Computed values

1. CdGaSbS [R3m], -0.8% (11-20) biaxial strain: GGA-PBEsol (remark: doubtful: the gap is so narrow that the bands may be crossed or inverted) calculated E$_g$ 0.06 eV
2. Cu$_3$InC [Pm-3m]: WC density of states within about 0.2 eV of the Fermi energy 0.327 states/eV per atom